DFT results

1. C10H9BrO5 [P-1]: r²SCAN+rVV10 stiffness coefficient c44 5.5 GPa, stiffness coefficient c55 3.6 GPa, stiffness coefficient c66 3.5 GPa, stiffness coefficient c14 2.2 GPa, stiffness coefficient c15 1.1 GPa, stiffness coefficient c16 -1.8 GPa
2. Cu2Ge3O8 [C2/m]: DFT-r2SCAN stiffness coefficient c11 221 GPa, stiffness coefficient c12 78.7 GPa, stiffness coefficient c13 96.2 GPa, stiffness coefficient c22 412 GPa, stiffness coefficient c23 124 GPa, stiffness coefficient c33 299 GPa
3. ScPdAgAl [F-43m]: DFT-r2SCAN stiffness coefficient c11 150 GPa, stiffness coefficient c12 108 GPa, stiffness coefficient c44 44.3 GPa
4. Pt3Bi4Te2 [P31m]: r²SCAN+rVV10 stiffness coefficient c11 89.6 GPa, stiffness coefficient c12 34.3 GPa, stiffness coefficient c13 41.5 GPa, stiffness coefficient c33 63.3 GPa, stiffness coefficient c44 21.1 GPa, stiffness coefficient c15 -10.6 GPa
5. Zr3Ni8Cu [R3m]: DFT-r2SCAN stiffness coefficient c11 311 GPa, stiffness coefficient c12 133 GPa, stiffness coefficient c13 118 GPa, stiffness coefficient c33 308 GPa, stiffness coefficient c44 72.1 GPa, stiffness coefficient c14 -9.3 GPa
6. Sr3MgSn3 [C2/m]: DFT-r2SCAN stiffness coefficient c44 29.3 GPa, stiffness coefficient c55 28.1 GPa, stiffness coefficient c66 25.9 GPa, stiffness coefficient c15 -1.6 GPa, stiffness coefficient c25 2.5 GPa, stiffness coefficient c35 -1.5 GPa
7. Hf4BiAs2P [P-6m2]: DFT-r2SCAN stiffness coefficient c11 186 GPa, stiffness coefficient c12 86.2 GPa, stiffness coefficient c13 99.3 GPa, stiffness coefficient c33 207 GPa, stiffness coefficient c44 112 GPa
8. Tl2Zn(SO4)2·6H2O [P21/c]: DFT-r2SCAN stiffness coefficient c46 0.4 GPa
9. Ca3Ru2Zn9 [Immm]: DFT-r2SCAN stiffness coefficient c44 16.9 GPa, stiffness coefficient c55 40.2 GPa, stiffness coefficient c66 49.3 GPa
10. CuTi3Sn2(PO4)6 [P1]: r²SCAN+U stiffness coefficient c11 95.9 GPa, stiffness coefficient c12 8.3 GPa, stiffness coefficient c13 33.8 GPa, stiffness coefficient c22 96.3 GPa, stiffness coefficient c23 39.0 GPa, stiffness coefficient c33 122 GPa
11. Nd4N2Se3 [C2/c]: DFT-r2SCAN stiffness coefficient c44 33.2 GPa, stiffness coefficient c55 40.8 GPa, stiffness coefficient c66 35.6 GPa, stiffness coefficient c15 4.1 GPa, stiffness coefficient c25 -12.8 GPa, stiffness coefficient c35 -11.0 GPa
12. BiCu3Se3 [R-3]: DFT-r2SCAN stiffness coefficient c11 75.0 GPa, stiffness coefficient c12 30.6 GPa, stiffness coefficient c13 23.8 GPa, stiffness coefficient c33 71.7 GPa, stiffness coefficient c44 3.3 GPa, stiffness coefficient c14 3.0 GPa
13. InAl4Te7 [Pmn21]: r²SCAN+rVV10 stiffness coefficient c11 42.1 GPa, stiffness coefficient c12 12.4 GPa, stiffness coefficient c13 7.3 GPa, stiffness coefficient c22 44.3 GPa, stiffness coefficient c23 2.6 GPa, stiffness coefficient c33 45.6 GPa
14. Ba2Rh3Ir2B4 [Fmmm]: DFT-r2SCAN stiffness coefficient c11 354 GPa, stiffness coefficient c12 85.3 GPa, stiffness coefficient c13 90.4 GPa, stiffness coefficient c22 208 GPa, stiffness coefficient c23 103 GPa, stiffness coefficient c33 339 GPa
15. Sc6P5 [C2/m]: DFT-r2SCAN stiffness coefficient c11 162 GPa, stiffness coefficient c12 41.5 GPa, stiffness coefficient c13 53.3 GPa, stiffness coefficient c22 164 GPa, stiffness coefficient c23 52.8 GPa, stiffness coefficient c33 155 GPa
16. Ti4C2SbAs [P-6m2]: DFT-r2SCAN stiffness coefficient c11 253 GPa, stiffness coefficient c12 130 GPa, stiffness coefficient c13 98.3 GPa, stiffness coefficient c33 291 GPa, stiffness coefficient c44 118 GPa
17. Gd3Y13O24 [C2]: DFT-r2SCAN stiffness coefficient c44 73.3 GPa, stiffness coefficient c55 53.9 GPa, stiffness coefficient c66 71.9 GPa, stiffness coefficient c15 0.3 GPa, stiffness coefficient c25 0.1 GPa, stiffness coefficient c35 0.3 GPa
18. Y2SnSb [Cmcm]: r²SCAN+rVV10 stiffness coefficient c44 19.9 GPa, stiffness coefficient c55 76.3 GPa, stiffness coefficient c66 30.4 GPa
19. α-LiUO2(PO4) [P-1]: DFT-r2SCAN stiffness coefficient c24 -21.2 GPa, stiffness coefficient c25 3.5 GPa, stiffness coefficient c26 4.1 GPa, stiffness coefficient c34 -20.7 GPa, stiffness coefficient c35 12.8 GPa, stiffness coefficient c36 3.7 GPa
20. SrNiCuAl5 [Imm2]: DFT-r2SCAN stiffness coefficient c44 59.4 GPa, stiffness coefficient c55 63.1 GPa, stiffness coefficient c66 78.8 GPa
21. Rb8Tl11 [R-3c]: DFT-r2SCAN stiffness coefficient c11 18.2 GPa, stiffness coefficient c12 5.9 GPa, stiffness coefficient c13 6.7 GPa, stiffness coefficient c33 19.3 GPa, stiffness coefficient c44 7.9 GPa, stiffness coefficient c14 -0.5 GPa
22. HfZr2IrAg2Al3 [Amm2]: DFT-r2SCAN stiffness coefficient c11 189 GPa, stiffness coefficient c12 119 GPa, stiffness coefficient c13 108 GPa, stiffness coefficient c22 191 GPa, stiffness coefficient c23 97.6 GPa, stiffness coefficient c33 196 GPa
23. AgPO3 (silver metaphosphate) [P21/c]: DFT-r2SCAN stiffness coefficient c44 20.2 GPa, stiffness coefficient c55 20.9 GPa, stiffness coefficient c66 18.4 GPa, stiffness coefficient c15 4.8 GPa, stiffness coefficient c25 0.0 GPa, stiffness coefficient c35 5.2 GPa
24. CoFeAlO4 [P41]: r²SCAN+U stiffness coefficient c11 338 GPa, stiffness coefficient c12 123 GPa, stiffness coefficient c13 166 GPa, stiffness coefficient c33 272 GPa, stiffness coefficient c44 108 GPa, stiffness coefficient c66 64.3 GPa